We ran optB88-vdW//rev-vdW-DF2 on the reaction CH3NCH* → CH3N* + CH* on Co(0001) (remark: the same calculation in rev-vdW-DF2 missed its lab check; the barrier may be too low, as DFT didn't follow the whole path) and found that its activation barrier from the adsorbed reactant is 0.93 eV.
When the reaction RuCp2* → Ru(Cp)* + (Cp)* on Ru(0001) precovered with 1.3 (Cp) per nm² (slab cell with a surface area of 1.59 nm²) is calculated with r2SCAN+rVV10//rev-vdW-DF2 (remark: the same calculation in rev-vdW-DF2 missed its lab check on clean surfaces' barriers; DFT didn't follow the whole path), the activation barrier from the adsorbed reactant is 1.27 eV and the energy of the transition state relative to the gas-phase reactant is 0.40 eV.
We ran optB88-vdW//rev-vdW-DF2 on the reaction cod* → cyclo[CCH2CH2CHCHCH2CH2CH]* + H* on Rh(211) (cod: 1,5-cyclooctadiene) (remark: the same calculation in rev-vdW-DF2 missed its lab check) and found that its activation barrier from the adsorbed reactant is 0.56 eV and its energy of the transition state relative to the gas-phase reactant is -2.13 eV.
When BHBr2* → BBr2* + H* on Mo(110) is calculated with r2SCAN+rVV10//rev-vdW-DF2 (remark: the same calculation in rev-vdW-DF2 missed its lab check; only an estimate, as no saddle converged; a reactant or product has no intact minimum; further bonds break past the saddle), the activation barrier from the adsorbed reactant is 0.53 eV and the energy of the transition state relative to the gas-phase reactant is -2.51 eV.
We ran r2SCAN+rVV10//rev-vdW-DF2 on the reaction Al(CH3)* → Al* + CH3* on Cu(111) (remark: the same calculation in rev-vdW-DF2 missed its lab check) and found that its activation barrier from the adsorbed reactant is 1.59 eV.
When the reaction SiH3Cl* → SiH2Cl* + H* on Si-terminated MnP-type RhSi(011) (axes b < a < c) is calculated with rev-vdW-DF2 (remark: this method missed its lab check), the activation barrier from the adsorbed reactant is 0.18 eV and the energy of the transition state relative to the gas-phase reactant is -0.43 eV.
When the reaction Al(C2H5)2(hfac)* → Al(C2H5)2* + hfac* on Al-terminated θ-CuAl2(001) (hfac: hexafluoroacetylacetonate) is calculated with r2SCAN+rVV10//rev-vdW-DF2 (remark: the same calculation in rev-vdW-DF2 missed its lab check; the barrier may be too low, as DFT didn't follow the whole path; DFT didn't follow the whole path), the activation barrier from the adsorbed reactant is 1.24 eV and the energy of the transition state relative to the gas-phase reactant is -1.42 eV.
When the elementary step MoO(NH2)Cl2* → MoO(NH)Cl2* + H* on β-Mo2N(001) (Mo/N termination) is calculated with optB88-vdW//rev-vdW-DF2 (remark: the same calculation in rev-vdW-DF2 missed its lab check), the activation barrier from the adsorbed reactant is 1.42 eV.
When the reaction SiCl4* → SiCl3* + Cl* on Si-terminated tetragonal MoSi2(112) precovered with 3.2 CH per nm² (slab cell with a surface area of 1.24 nm²) is calculated with r2SCAN+rVV10//rev-vdW-DF2 (remark: the same calculation in rev-vdW-DF2 missed its lab check on clean surfaces' barriers; the saddle is mainly another motion than the bond's breaking), the activation barrier from the adsorbed reactant is 0.49 eV, the reverse activation barrier from the separately adsorbed products is 2.39 eV, the energy of the transition state relative to the gas-phase reactant is 0.00 eV and the energy of the transition state less that on the clean surface, both relative to the gas is -0.53 eV.
When the reaction Ti(NH3)CpCl2* → TiCpCl2* + NH3* on N/Ti-terminated TiN(100) is calculated with rev-vdW-DF2 (remark: this method missed its lab check), the activation barrier from the adsorbed reactant is 0.05 eV.
We ran RPBE//rev-vdW-DF2 on the surface reaction H2O_ads → OH_ads + H_ads on Ir(111) with 9.7 × 10¹⁴ cm⁻² of preadsorbed O (slab cell with a surface area of 1.03 nm²) (remark: the layer rearranges into a higher form than its reference, and a lower one may exist; the search may have missed a lower arrangement of the layer; the reactant is unbound in this method, so this means little) and found that its activation barrier from the adsorbed reactant is 1.35 eV.
We ran rev-vdW-DF2 on CHC* dissociation into CH* and C* on W(110) (remark: this method missed its lab check) and found that its activation barrier from the adsorbed reactant is 1.34 eV.
We ran r2SCAN+rVV10//rev-vdW-DF2 on CH3NHCH* → CH3NHC* + H* on Ni(111) (remark: the same calculation in rev-vdW-DF2 missed its lab check) and found that its activation barrier from the adsorbed reactant is 0.26 eV.
When the elementary step AlFI* → AlF* + I* at the Al/Rh-terminated (110) surface of RhAl is calculated with rev-vdW-DF2 (remark: this method missed its lab check; a pose with a barely broken bond is lower; DFT didn't follow the whole path), the activation barrier from the adsorbed reactant is 0.01 eV.
When the reaction cyclo[CH(SiCl)CHCHCHCH]* → cyclo[CH(Si)CHCHCHCH]* + Cl* on Si-terminated C49-TiSi2(021) (axes a < c < b) is calculated with optB88-vdW//rev-vdW-DF2 (remark: the same calculation in rev-vdW-DF2 missed its lab check), the activation barrier from the adsorbed reactant is 0.65 eV.
When the reaction CH2NCH* → CH2* + HCN* on Hf/N-terminated HfN(100) is calculated with RPBE//rev-vdW-DF2 (remark: the program warned about an electronic state), the activation barrier from the adsorbed reactant is 0.82 eV.
We ran RPBE//rev-vdW-DF2 on the dissociation step *Al(CH2CHCH2)Cl2 → *AlCl2 + *CH2CHCH2 on the (110) facet of CoAl terminated by both Al and Co (remark: the saddle has no imaginary mode on a rigid slab; the top lies below the separated reactants or products) and found that its activation barrier from the adsorbed reactant is -0.02 eV and its energy of the transition state relative to the gas-phase reactant is -1.51 eV.
We ran RPBE//rev-vdW-DF2 on the reaction cyclo[CH(SiH3)CHCHCHCH]* → (Cp)* + SiH3* on Sc/Si-terminated ScSi(010) (axes c < a < b) (remark: the program warned about an electronic state) and found that its activation barrier from the adsorbed reactant is 0.37 eV.
When the reaction Co(CO)* → Co* + CO* on Co/Si-terminated CoSi(100) precovered with 13.7 Si per nm² (1.17 nm² cell) is calculated with optB88-vdW//rev-vdW-DF2 (remark: the same calculation in rev-vdW-DF2 missed its lab check on clean surfaces' barriers; the barrier may be too high, as the path starts above the reactants' lowest state; the saddle has no imaginary mode on a rigid slab), the activation barrier from the adsorbed reactant is 1.60 eV.
When the reaction Al(CH3CH(CH2)CH3)(N(CH3)2)* → Al(CH3CH(CH2)CH3)* + N(CH3)2* on Al-terminated Al3Ta(110) is calculated with r2SCAN+rVV10//rev-vdW-DF2 (remark: the same calculation in rev-vdW-DF2 missed its lab check), the activation barrier from the adsorbed reactant is 1.07 eV.
When the elementary step CH3N(CH3)CH2C* → CH3N(CH3)CHC* + H* at the Al/Ni-terminated (110) surface of NiAl is calculated with rev-vdW-DF2 (remark: this method missed its lab check), the activation barrier from the adsorbed reactant is 0.76 eV.
We ran r2SCAN+rVV10//rev-vdW-DF2 on the reaction MoBr* → Mo* + Br* on Si-terminated Mo3Si(110) (remark: the same calculation in rev-vdW-DF2 missed its lab check) and found that its activation barrier from the adsorbed reactant is 0.96 eV.
When the reaction SiHI* → SiI* + H* on Si-terminated PtSi(011) (axes b < a < c) is calculated with rev-vdW-DF2 (remark: this method missed its lab check), the activation barrier from the adsorbed reactant is 0.37 eV.
We ran RPBE//rev-vdW-DF2 on dissociation of adsorbed CH3C(CH2)NCH into CH2C(CH2)NCH* and H* on Si-terminated CoSi2(111) and found that its activation barrier from the adsorbed reactant is 1.32 eV.
We ran optB88-vdW//rev-vdW-DF2 on the reaction Ir(EtCp)(cod)* → Ir(cod)* + (EtCp)* on Al/Ir-terminated IrAl(110) (cod: 1,5-cyclooctadiene) (remark: the same calculation in rev-vdW-DF2 missed its lab check; the saddle is mainly another motion than the bond's breaking) and found that its activation barrier from the adsorbed reactant is 1.28 eV and its energy of the transition state relative to the gas-phase reactant is 0.15 eV.
We ran rev-vdW-DF2 on the elementary step SiI2* → SiI* + I* at the Ni/Si-terminated (111) surface of NiSi (remark: this method missed its lab check; the surface itself rearranges; a bond is so stretched that an adsorbate may be little more than its pieces; the saddle has no imaginary mode on a rigid slab; the barrier may be too low, as DFT didn't follow the whole path) and found that its activation barrier from the adsorbed reactant is 0.03 eV.
When CH3C* → CH3* + C* on Si-terminated IrSi(011) (b < a < c setting) is calculated with optB88-vdW//rev-vdW-DF2 (remark: the same calculation in rev-vdW-DF2 missed its lab check), the activation barrier from the adsorbed reactant is 2.24 eV.
We ran r2SCAN+rVV10//rev-vdW-DF2 on the elementary step Al(C2H5)I* → Al(C2H5)* + I* at the Al/Sc-terminated (111) surface of Al3Sc (remark: the same calculation in rev-vdW-DF2 missed its lab check) and found that its activation barrier from the adsorbed reactant is 0.02 eV.
We ran rev-vdW-DF2 on the reaction HCN* → CN* + H* on Si-terminated TaSi2(10-12) (remark: this method missed its lab check; the surface itself rearranges) and found that its activation barrier from the adsorbed reactant is 1.09 eV and its energy of the transition state relative to the gas-phase reactant is -1.00 eV.
We ran rev-vdW-DF2 on dissociation of adsorbed CH2C(CH2)C(CH2)CH2 into CH2C(CH)C(CH2)CH2* and H* on Al-terminated RuAl(100) (remark: this method missed its lab check) and found that its activation barrier from the adsorbed reactant is 1.84 eV.
When the reaction RuO* → Ru* + O* on Ru/Si-terminated CsCl-type RuSi(110) is calculated with optB88-vdW//rev-vdW-DF2 (remark: the same calculation in rev-vdW-DF2 missed its lab check), the activation barrier from the adsorbed reactant is 0.60 eV.
When OSiO* → SiO* + O* on the Si-terminated tetragonal WSi2(112) surface is calculated with RPBE//rev-vdW-DF2 (remark: the surface itself rearranges), the activation barrier from the adsorbed reactant is 1.00 eV.